First-principles data

[r2SCAN+rVV10] c-CeO2(100) (fluorite, Fm-3m, free-standing slab, 6 cation layers), 1 HF(ads) per side per cell, cell area 29 Å² (remark: not checked against measurements; sensitive to the arrangement of H; the k-mesh can miss a band edge): electron affinity (EA) based on the bulk conduction band edge, averaged over the top and bottom surfaces = 5.44 eV
[r2SCAN+rVV10] freestanding (110)-oriented nonpolar Pbcn Hf0.5Zr0.5O2 thin film with a thickness of 4 cation layers, indices based on a 5.0 × 5.7 × 5.2 Å unit cell, layered Hf/Zr ordering, 3 adsorbed H2O per face, 39 Å² surface cell (remark: not checked against measurements; it may have no barrier to the lower form; some molecules are loosely bound and turn easily; sensitive to the arrangement of H; only metastable; the k-mesh can miss a band edge): electron affinity (EA) from the bulk conduction band minimum, higher-vacuum-level face = 2.25 eV, bulk-referenced electron affinity (lower-vacuum-level side) = 1.69 eV
[r2SCAN+rVV10] vacuum-separated ZrO2 (-111) slab containing 5 cation layers and constructed from the monoclinic structure (space group P21/c), 4 O replaced by NH on each surface per 44 Å² cell (remark: not checked against measurements; sensitive to the arrangement of H; the k-mesh can miss a band edge): electron affinity (EA) based on the bulk conduction band edge, averaged over the top and bottom surfaces = 0.89 eV
[r2SCAN+rVV10] free-standing (01-11) film of 6 cation layers cut from hexagonal (P-3m1) La2O3, 3 NH3 adsorbed per side per 55 Å², (2×1) surface unit cell, indices of the 3.9 × 3.9 × 6.1 Å bulk cell (remark: not checked against measurements; some molecules are loosely bound and turn easily; sensitive to the arrangement of H; the k-mesh can miss a band edge): electron affinity (EA) based on the bulk conduction band edge, averaged over the top and bottom surfaces = 0.20 eV
[one-shot HSE06 on r2SCAN+rVV10 orbitals and geometries] free-standing rutile (P42/mnm) TiO2(110) slab with 6 cation layers, (2×1) slab cell, clean, 2 Gd-for-Ti substitution and 1 V_O per 38 Å² surface unit cell, dopants at the slab centre (remark: not checked against measurements; one-shot gaps come out too wide in this compound; the k-mesh can miss a band edge; 4f levels left out): electron affinity (E_vac − E_C), higher-E_vac face = 5.00 eV, electron affinity (EA) on the lower-vacuum-level side = 4.26 eV, theoretical bandgap energy (counting any surface states) = 3.50 eV
[one-shot HSE06 on r2SCAN+rVV10 orbitals and geometries] free-standing rutile (P42/mnm) TiO2(110) slab with 6 cation layers, (2×1) slab cell, clean, 1 Ba-for-Ti substitution and 1 V_O per 38 Å² surface unit cell, dopants at the slab centre (remark: not checked against measurements; one-shot gaps come out too wide in this compound; the k-mesh can miss a band edge): electron affinity (E_vac − E_C), higher-E_vac face = 5.09 eV, electron affinity (EA) on the lower-vacuum-level side = 4.43 eV, theoretical bandgap energy (counting any surface states) = 3.37 eV
[HSE06 on r2SCAN+rVV10 geometries] a free-standing (100) film of 3 cation layers cut from α-PbO2-type (Pbcn) SnO2, indexed on a 4.7 × 5.7 × 5.2 Å cell, bare (remark: not checked against measurements; the k-mesh can miss a band edge): electron affinity (EA) based on the bulk conduction band edge, averaged over the top and bottom surfaces = 6.63 eV
[HSE06 on r2SCAN+rVV10 geometries] slab model of the tetragonal HfO2 (112) surface (P42/nmc, free-standing, 8 cation layers), indexed with a = 3.6 Å, b = 3.6 Å, c = 5.2 Å, O adatoms in a peroxo configuration, 1 per 36 Å² cell on each face (remark: not checked against measurements; the k-mesh can miss a band edge): electron affinity (EA) based on the bulk conduction band edge, averaged over the top and bottom surfaces = 2.07 eV
[one-shot HSE06 on r2SCAN+rVV10 orbitals and geometries] free-standing rutile (P42/mnm) GeO2(100) slab with 6 cation layers, 3 adsorbed HF per face in a 2×2 cell (51 Å²) (remark: not checked against measurements; sensitive to the arrangement of H; the k-mesh can miss a band edge): electron affinity (EA) from the bulk conduction band minimum, higher-vacuum-level face = 5.67 eV, bulk-referenced electron affinity (lower-vacuum-level side) = 5.14 eV